Calculated properties

KNbS3 (space group R3m) | MACE-MPA-0+D3(BJ) (machine-learned potential) | softest optical mode frequency at q = 0 (negative if unstable): 77.69 cm^-1
SMoO6 (space group P4/mmm) | MACE-MPA-0 (machine-learned potential) | softest optical mode frequency at q = 0 (negative if unstable): -565.5 cm^-1